rhombohedral NiBr2 in R-3m, #166 | r²SCAN (remark: doubtful) | electron effective mass m* 1.40 m_0
trigonal ZnCdMgO3 in P3m1, #156 | PBEsol | electron effective mass m* 0.20 m_0